Computed values

Mg4Mo2O9 [P-3c1]
functional: r2SCAN
total magnetic moment per atom: 0.00 Bohr magnetons per atom

Ca2Pb3O8 [C2/m]
functional: r2SCAN
total magnetic moment per atom: 0.00 Bohr magnetons per atom

Ca3ZnMnO6 [R-3c]
functional: r²SCAN+rVV10
total magnetic moment per atom: 0.00 Bohr magnetons per atom

CsYS4 [P4/nbm]
functional: r²SCAN+rVV10
total magnetic moment per atom: 0.00 Bohr magnetons per atom

Sc6AsS3 [C2/m]
functional: r2SCAN
total magnetic moment per atom: 0.00 Bohr magnetons per atom

Hg3Se2S [Cc]
functional: HSE06
total magnetic moment per atom: 0.00 Bohr magnetons per atom

Mo3Al4Ge2 [C2]
functional: r2SCAN
total magnetic moment per atom: 0.00 Bohr magnetons per atom

BaCdAl4O8 [Imm2]
functional: HSE06
total magnetic moment per atom: 0.00 Bohr magnetons per atom

Sr2Fe2OSe2F2 [I4/mmm]
functional: r2SCAN
total magnetic moment per atom: 0.00 Bohr magnetons per atom

Ca4HgSe5 [R3m]
functional: r²SCAN+rVV10
total magnetic moment per atom: 0.00 Bohr magnetons per atom

HfAgGa [P-6m2]
functional: r2SCAN
total magnetic moment per atom: 0.00 Bohr magnetons per atom

BaNi2Ge [Pmmn]
functional: r2SCAN
total magnetic moment per atom: 0.00 Bohr magnetons per atom

CaBe2N2 [P-3m1]
functional: r2SCAN
total magnetic moment per atom: 0.00 Bohr magnetons per atom

NaZn2F6 [P-31m]
functional: r2SCAN
remark: the magnetic order is undecided
total magnetic moment per atom: 0.11 Bohr magnetons per atom

CaPdIn [Pnma]
functional: r2SCAN
total magnetic moment per atom: 0.00 Bohr magnetons per atom

Sr4Au7Sn9 [P-4m2]
functional: r2SCAN
total magnetic moment per atom: 0.00 Bohr magnetons per atom

TlScS2 [R-3m]
functional: HSE06
total magnetic moment per atom: 0.00 Bohr magnetons per atom

BaGdCl5 [C2/c]
functional: r2SCAN
remark: the magnetic order is undecided
total magnetic moment per atom: 1.00 Bohr magnetons per atom

Ti3CSb [Imma]
functional: r2SCAN
total magnetic moment per atom: 0.00 Bohr magnetons per atom

WNiP [P-62m]
functional: OFR2
total magnetic moment per atom: 0.00 Bohr magnetons per atom

YMoO3 [Pnma]
functional: r²SCAN+rVV10
total magnetic moment per atom: 0.00 Bohr magnetons per atom

Sr2Pt2Al [C2/c]
functional: r2SCAN
total magnetic moment per atom: 0.00 Bohr magnetons per atom

Sr7CaCr8O32 [P1]
functional: r2SCAN
total magnetic moment per atom: 0.00 Bohr magnetons per atom

Sc6In2O [P-3m1]
functional: r²SCAN+rVV10
total magnetic moment per atom: 0.41 Bohr magnetons per atom